A Ga dopant on a B site ($\mathrm{Ga_{B}}$) in Pt$_{3}$B (P222$_{1}$, No. 17) (sublattice concentration 1/8) was studied in HISS, where its density of states within about 0.4 eV of the Fermi level equals 0.341 states/eV per atom.
Within DFT-PBEsol, La2Pd6Zn (P-3m1) is found to have a density of states within about 0.4 eV of the Fermi level of 0.265 states/eV per atom.
A W dopant on a Mo site ($\mathrm{W_{Mo}}$) in Ti$_{3}$MoSi$_{4}$ (Pmmm, No. 47) (sublattice concentration 1/4) was studied in DFT-PBEsol, where its density of states within about 0.4 eV of the Fermi level equals 0.619 states/eV per atom.
Within DFT-PBEsol, a neutral Sn-site vacancy ($\mathrm{V_{Sn}}$) (12-fold site) in Sr$_{3}$Pd$_{4}$Sn$_{7}$ (P-1, No. 2) (supercell size: 28 atoms) is found to have a density of states within about 0.4 eV of the Fermi level of 0.469 states/eV per atom.